Calculated properties

According to hybrid DFT (HSE06), Li2O (space group Pnma) (+1.5% biaxial strain in the (100) plane) has a calculated Eg^dir of 7.201 eV, an orientationally averaged effective hole mass (harmonic average) of 1.448 m_e, an E_strained − E_unstrained of 1.246 meV atom⁻¹ and an avg. in-plane stress (+ = tension) of 2.341 GPa.

According to DFT (r2SCAN), Mg2ZnS2Te (space group P3m1) (on the lattice of Mg2SnS2Te) has a mean nearest-neighbour (NN) spacing of 2.571 Å and an average distance from the Zn site to its 6 nearest neighbors of 2.852 Å.

According to DFT (r2SCAN), Sc3P2Bi (space group P63/mmc) (-4.5% uniaxial strain along [0001], other dimensions held) has an E_strained − E_unstrained of 21.47 meV atom⁻¹ and a stress along the uniaxial loading direction (positive for tension) of -7.177 GPa.

At the DFT (r2SCAN) level, Ti6SnBi2 (space group P-62m) (on the lattice of Zr6SnBi2) shows a bulk modulus of 35 GPa.

According to SevenNet-0 (machine-learned potential), MoFeIr2 (space group No. 47) (remark: not the ground state) has an arithmetic mean of the Voigt and Reuss shear moduli of 82.64 GPa, an aggregate Young's modulus Y (VRH) of 226.6 GPa, a ν_VRH of 0.371, a speed of sound (longitudinal, polycrystalline) of 5.071 km/s, a shear sound speed (polycrystalline) of 2.296 km/s and an elastic Debye temperature θD of 318.3 K.

At the DFT (PBEsol) level, BaSrCo4O8 (space group No. 147) (ε_[0001] = +3%, uniaxial) shows an average lateral strain of -0.904 %.

At the HSEsol level, K2CaZrSe4 (space group P2/m) shows a calculated Eg^dir of 1.523 eV.

According to LDA (VWN), Zr2Ta2NbCo (space group No. 12) (remark: doubtful: the average over energy may be far from the value at the Fermi level itself, and can even change the other way) has an electronic density of states near the Fermi level (within about 0.2 eV) of 0.814 states/eV per atom.

At the LAK level, L21 TiRu2Si (ε_[110] = +0.5%, uniaxial) shows a volume per atom of 13.7 Å3/atom.

According to hybrid DFT (HSE06), FeGaO4 (space group No. 109) has a net spin moment of 0.00 Bohr magnetons per atom.

According to DFT (PBEsol), PbMgSn2S4 (space group No. 65) (using the PbMgSn2Se4 cell parameters) has an arithmetic mean of the Voigt and Reuss shear moduli of 24.51 GPa, an aggregate Young's modulus Y (VRH) of 60.55 GPa, a ν_VRH of 0.235, a speed of sound (longitudinal, polycrystalline) of 3.809 km/s, a shear sound speed (polycrystalline) of 2.241 km/s and an elastic Debye temperature θD of 251.5 K.

According to hybrid DFT (HSE06), a sheet of GaB3N2P2 (-2% in-plane uniaxial strain perpendicular to the shortest lattice vector) (remark: doubtful: the cell may not be fully relaxed) has a calculated band-gap energy of 2.60 eV.

At the DFT (r2SCAN) level, In2B2Al3As7 (space group No. 160) (-1% (0001) biaxial strain) shows a lattice parameter a of 3.897 Å, a c-axis lattice parameter of 68.75 Å, a ρ_calc of 4.720 g/cm³, a mean nearest-neighbour (NN) spacing of 2.321 Å, a distance from boron to the closest atom in its first coordination shell of 2.055 Å and a maximum distance from B to its first-shell neighbors of 2.079 Å.

According to TM, MgV2Se4 (space group No. 12) has an electronic density of states near the Fermi level (within about 0.2 eV) of 0.546 states/eV per atom.

According to DFT (r2SCAN), Sc4MnRu (space group No. 59) (using the Ti4MnRu cell parameters) has a mean nearest-neighbour (NN) spacing of 2.539 Å and a Sc-site bond distance averaged over the first neighbor shell of 2.859 Å.

According to MACE-MPA-0 (machine-learned potential), Sr4Ni3AuIn4 (space group No. 6) has an arithmetic mean of the Voigt and Reuss shear moduli of 20.80 GPa, an aggregate Young's modulus Y (VRH) of 53.72 GPa, a ν_VRH of 0.291, a speed of sound (longitudinal, polycrystalline) of 3.269 km/s, a shear sound speed (polycrystalline) of 1.774 km/s and an elastic Debye temperature θD of 202.2 K.